Calculated properties

Task: estimate the vdW-DF2 result for trifluoroacetylacetone (enol) adsorbed on bare TiN(100) (undissociated, 0.86 molecules/nm²) (remark: at best metastable, as a reacted form is lower in r2SCAN+rVV10).
Answer: shortest interfacial O-Ti bond, adsorbate O to substrate Ti 1.98 Å

Task: estimate the r²SCAN+rVV10 result for EtOH adsorbed on bare anatase TiO2(101) (undissociated, 0.86 molecules/nm²).
Answer: shortest interfacial O-Ti bond, adsorbate O to substrate Ti 2.21 Å, largest change in carbon-oxygen bond length on adsorption 0.028 Å and largest change in oxygen-hydrogen bond length on adsorption 0.011 Å

Q: What does rev-vdW-DF2 give for a H2O surface species on C54-TiSi2(131) with Si and Ti in the outermost layer (axis lengths a < b < c)?
A: The nearest-neighbour O_ads–Ti_surf distance is 2.17 Å and the d_O–H of the adsorbed species is 0.98 Å.